Simulation summary

Within r2SCAN meta-GGA, W substituting for Si at the Σ5 (310)[001] symmetric tilt grain boundary in fluorite CoSi2 (1.12 solute atoms per nm²) (remark: not checked against measurements; a lower structure may exist) is found to have a segregation energy at the most favorable site relative to the corresponding bulk CoSi2 site, negative if segregating of -0.65 eV.